{"formula": "α-cristobalite SiO2(101) with 4.9 F per nm²", "case": "recoil ejection of SiF from the surface, kick 50° from the outward normal at a random open azimuth to the group SiF as a whole, which has 3 Si-O bonds to the surface and whose Si lies 1.45 Å below the highest atom, 1.63 nm² cell at 0 K", "xc": "r2SCAN molecular dynamics", "remark": "not checked against measurements", "outward translational energy of desorbed SiF (estimated, 29.55 eV recoil) [eV]": 0.31, "outward translational energy of desorbed SiF (estimated, 31.17 eV recoil) [eV]": 1.18, "outward translational energy of desorbed SiF (estimated, 35.65 eV recoil) [eV]": 3.49}